First-principles data

- an O vacancy near the interface of amorphous SiO2 on amorphous InGaZnO4 (model 2), 0.4 Å into the amorphous SiO2 from interface 1, at a site bonded to 2 In + 1 Si: HSE06 hybrid DFT (remark: one site in one model) net spin moment (charge state +1) 1 μB, shortest distance across the vacancy, Si-In (charge state +1) 3.15 Å, largest Hirshfeld spin of one atom, on Si (charge state +1) 0.40 μB